Q: What does scalar-relativistic ωB97M-V give for an isolated pair of neutral Sc and As atoms (lowest electronic state found, head-on collision, by centre-of-mass energy) (remark: not checked against measurements)?
A: The r_min(E = 1 eV) is 1.835 Å, the r_min(E = 3 eV) is 1.738 Å, the r_min(E = 10 eV) is 1.546 Å, the r_min(E = 30 eV) is 1.304 Å, the r_min(E = 100 eV) is 1.025 Å and the r_min(E = 300 eV) is 0.770 Å.

Task: estimate the scalar-relativistic LDA result for a free pair of neutral sulfur and vanadium atoms (lowest electronic state found, head-on collision, vs. center-of-mass energy) (remark: not checked against measurements).
Answer: r_min(E = 1000 eV) 0.4588 Å and r_min(E = 3000 eV) 0.3013 Å